{"compound": "Ru₂Al₃", "space_group": "I4/mmm", "system": "point defect Zn_{Ru}", "method": "DFT-r2SCAN", "remark": "not checked against measurements", "dissolution energy of Zn with elemental bulk Zn and Ru as reference states [eV]": 1.62}
{"compound": "oxygen interstitial (O_i) in a-InGaZnO₄ quenched at a rate of 270 K/ps", "system": "at a site where it rests at charge 0 as a peroxide ion, with O bonded to Zn at 2.01 Å, Zn at 2.05 Å, In at 2.34 Å, and O bonded to Zn at 2.06 Å, Ga at 2.14 Å", "method": "HISS", "remark": "a learned potential made the glass; not checked against measurements, and a related check on crystals missed; a single hole may be bound too weakly; one site in one model; includes a lasting rearrangement of the glass; a lower form of another sort isn't counted", "(0/-1) level's depth below the conduction band minimum [eV]": 1.05, "(0/-1) level relative to the valence band maximum [eV]": 2.28}